First-principles data

With GGA-PBEsol, we obtain for the band of the O-H stretch of OH bonded to Hf (one mode per cell) at the reacting site after the step O-HfCl3* + H2O → O-HfCl2(OH)* + HCl (earlier: HfCl4 binds at O-H and loses Cl as HCl) on alpha-cristobalite SiO₂ (101) surface carrying 4.9 × 10¹⁴ single silanols/cm² (cell area 1.6 nm²) (remark: not checked against measurements; the product may have lower forms) an infrared intensity per cell for polarization perpendicular to the surface of 24 km/mol.

Calculations on the band of the Si-Si stretch of Si bonded to two Cl and two Si (mixed with the motion of the slab's own bonds; the lower in wavenumber of 2 such; one mode per cell) at the reacting site after the step SiCl2(g) → SiCl2* (at the two atoms of one dimer (bare Si and bare Si)) on clean (2 × 1) Si(001) surface (cell area 2.4 nm²) with rev-vdW-DF2 (remark: not checked against measurements; the product may have lower forms; less sure, as it couples to atoms that were held) yield an infrared intensity per cell for polarization perpendicular to the surface of 0.5 km/mol.

Calculations on the band of the Si-H stretch of SiH bonded to three C (mixed with the Si-H stretch of SiH3 bonded to C; the lower in wavenumber of 2 such; 2 modes per cell) at the reacting site after the step SiH4(g) → SiH3* + H* (at two bonded surface atoms (bare Si and bare C)) on otherwise H-covered 4H-SiC(11-20) (1.1 nm² cell) with GGA-PBEsol (remark: not checked against measurements; the product may have lower forms) yield an infrared intensity per cell for polarization perpendicular to the surface of 6.4 km/mol.

Calculations on the band of the bend of OH bonded to two Al and Hf (mixed with the rock of CH3 bonded to O; the highest in wavenumber of 3 such; one mode per cell) at the reacting site after the step O-H* + Hf(MeCp)2Me(OMe) → O-Hf(MeCp)2(OMe)* + CH4 on hydroxylated α-Al₂O₃(0001) slab bearing 15.3 bridging OH per square nanometer of surface (cell area 1.4 nm²) with r²SCAN+rVV10 (remark: not checked against measurements; the product may have lower forms) yield an infrared intensity per cell for polarization perpendicular to the surface of 7.8 km/mol.

With rev-vdW-DF2, we obtain for the band of the antisymmetric N-H stretch of NH2 bonded to two Hf (4 modes per cell) on aminated monoclinic HfO2(001), with 3.8 bridging NH2 and 3.8 bridging OH per nm² (cell area 1.1 nm²) (remark: not checked against measurements) an infrared intensity per cell for polarization perpendicular to the surface of 4.9 km/mol.

Calculations on the band of the antisymmetric N-H stretch of NH2 bonded to Hf and Si (mixed with the N-H stretch of weakly hydrogen-bonded NH bonded to two Si; one mode per cell) at the reacting site after the step N-H* + Hf(NMe2)4 → N-Hf(NMe2)3* + HNMe2 on β-Si₃N₄(0001) with NH₂ and NH coverages of 6.0 and 6.0 nm⁻² (cell area 1.5 nm²) with r²SCAN+rVV10 (remark: not checked against measurements; the product may have lower forms) yield an infrared intensity per cell for polarization perpendicular to the surface of 4.8 km/mol.